Q: What does MACE-MPA-0 (machine-learned potential) give for InGa4Sb5 (Cm)?
A: The heat of formation is -0.15 eV per atom.

Q: What does DFT-LDA give for Cu$_{2}$AuAsSeS$_{3}$ (No. 8) (remark: doubtful: it includes the strain energy of another functional's geometry)?
A: The heat of formation is -0.11 eV per atom.

Task: estimate the PET-OMat-S+D3(BJ) (machine-learned potential) result for an atomically thin sheet of GaIn$_{3}$Se$_{4}$ (No. 11) (1 ML).
Answer: heat of formation -0.43 eV per atom

Task: estimate the PET-MAD-S 1.6 (machine-learned potential) result for Pb$_{3}$GeTeSe$_{3}$ (No. 8).
Answer: heat of formation -0.50 eV per atom

Q: What does DFT-LDA give for lithium orthothioborate (No. 62) (remark: doubtful: it includes the strain energy of another functional's geometry)?
A: The heat of formation is -1.11 eV per atom.

Task: estimate the DFT (r2SCAN) result for ordered In₀.₅Ga₀.₂₅Al₀.₂₅Sb (I4̄2m).
Answer: heat of formation -0.23 eV per atom

Q: What does DFT (PBEsol) give for SnIn$_{3}$ (No. 139)?
A: The heat of formation is 0.00 eV per atom.

Q: What does DFT (r2SCAN) give for Cd3MgZn2O6 (P31m)?
A: The heat of formation is -1.56 eV per atom.